First-principles data

With HSE06, we obtain for rhombohedral AuPd (R-3m) (remark: doubtful: it includes the strain energy of another functional's geometry) a heat of formation of -0.10 eV per atom. With SevenNet-0 (machine-learned potential), we obtain for trigonal BaO6PdSb (P312) a heat of formation of -1.42 eV per atom. With SevenNet-l3i5 (machine-learned potential), we obtain for rhombohedral Bi2CaO6Pd (R3) a heat of formation of -1.32 eV per atom. Calculations on CoCu2Sn2 (P-6m2) with PBEsol yield a heat of formation of -0.09 eV per atom. Calculations on tetragonal In2SnTe (I-42d) with r2SCAN yield a heat of formation of -0.24 eV per atom. Calculations on hexagonal GaPtSc (P63/mmc) with r²SCAN+SOC yield a heat of formation of -1.14 eV per atom. Calculations on orthorhombic B4TaV (Immm) with LDA (remark: doubtful: it includes the strain energy of another functional's geometry) yield a heat of formation of -0.73 eV per atom. Calculations on monoclinic LiNbO8Ta2 (C2) with r2SCAN yield a heat of formation of -2.98 eV per atom. Calculations on trigonal CdCl6CsTl (P312) with rev-vdW-DF2 yield a heat of formation of -1.31 eV per atom. With mBEEF, we obtain for tetragonal Au2Ti5V (P-4m2) a heat of formation of -0.44 eV per atom. Calculations on Zr2Ti2PbSn (I4mm) with MACE-MPA-0 (machine-learned potential) yield a heat of formation of -0.30 eV per atom. Calculations on monoclinic CuInSTe (Cc) with r2SCAN (remark: doubtful: it includes the strain energy of another functional's geometry) yield a heat of formation of -0.48 eV per atom.